Calculated properties

When a Rh3Sc4Sn(001) slab (space group Amm2) is calculated with RPBE (remark: on the first side of (001), next to Rh, Sc and Sn), the RPBE dissociative adsorption energy of N2 (adjacent fragments) is -1.50 eV.

When the (110) surface of Ru2ZrAl (space group Fm-3m) is calculated with RPBE (remark: on (110), next to Al, Ru and Zr), the RPBE dissociative adsorption energy of N2 (adjacent fragments) is -1.10 eV.

When a BCoW(210) slab (space group Pnma) is calculated with RPBE (remark: on (210), next to B, Co and W), the RPBE dissociative adsorption energy of N2 (adjacent fragments) is -1.91 eV.